Computed values

| crystal | symmetry | system | theory | remark | metastable (3-/4-) CTL above the VBM [eV] |
|---|---|---|---|---|---|
| monoclinic HfO2 | P21/c | Si on Hf's site next to Si on Hf's site | r2SCAN meta-GGA | some electrons of Si_Hf–Si_Hf(-4) may be the host's own; Si_Hf–Si_Hf(-4) may not be converged | 4.61 |